Simulation summary

formula & symmetry & system & theory & remark & result \\
\hline
NiCoHfSi$_3$ & #160 & - & DFT-LDA & - & density of states within about 0.2 eV of the Fermi level 0.354 states/eV per atom \\
cupric chloride (CuCl$_2$) & - & 2D sheet, uniaxial ΔL/L$_0$ = +2.4% along the in-plane direction orthogonal to a shortest lattice vector & r2SCAN meta-GGA & doubtful: the run may have ended in a false, metastable or unconverged electronic or spin state & work function 6.7 eV \\
Zn3Se2Te & I-4m2 & +3% uniaxial strain along [100], other dimensions held & Stillinger-Weber (force field) & - & energy relative to the unstrained cell 8.427 meV/atom; uniaxial stress, positive in tension 3.459 GPa \\
W$_3$NbSe$_5$Te$_3$ & #156 & +1.5% uniaxial deformation along [0001] & DFT-LDA & - & density of states within about 0.4 eV of the Fermi level 0.273 states/eV per atom \\
carbon disulphide (CS$_2$) & #64 & P = 0.5 GPa & rVV10 & - & volume 24 Å³ per atom \\
AlGa$_6$Sb$_3$As$_4$ & #44 & - & PET-MAD-S 1.6 (machine-learned potential) & - & formation energy -0.4 eV per atom \\
Ni$_3$Nb & #166 & - & LAK & - & density of states within about 0.4 eV of the Fermi level 0.733 states/eV per atom \\
Bi2CuAgO4 & P-6m2 & on the lattice of Y2CuAgO4 & GW (G₀W₀@PBE) & - & calculated smallest direct gap 2.075 eV \\
AsS$_2$ & #12 & - & HSE06+D3(BJ) & - & calculated smallest direct gap 1.748 eV \\
Ru$_7$Ir & #225 & - & HSE06 hybrid DFT & - & calculated band gap 0.0 eV \\
Fe3Al2B2 & Cmmm & - & MACE-MPA-0 (machine-learned potential) & - & lowest optical phonon at the zone centre (negative if imaginary) 137.6 cm⁻¹ \\
RuRb$_4$O$_4$ & #12 & same cell size and shape as Cs$_4$RuO$_4$ & GGA-PBEsol & - & magnetic moment 0.2 μB per atom \\